First-principles data

Within RPBE, breithauptite (NiSb) (remark: not checked against measurements) is found to have a squared Drude plasma energy (along a) of 38.4 eV² and a squared Drude plasma energy (along c) of 32.9 eV².